First-principles data

Interstitial F in InGaZnO4 (P2/m) (Ga and Zn ordered in rows, charge +2, spin 3/2, about Cs symmetry, nucleus: In with 6 O at 2.14 to 2.25 Å, 7.38 Å from the atom with the most spin, mean of 2 alike) was studied in HSE06 (remark: the sign means little, as η is near 1), where its e²Qq/h of ¹¹⁵In equals 145 MHz and its quadrupolar asymmetry parameter η_Q equals 0.90.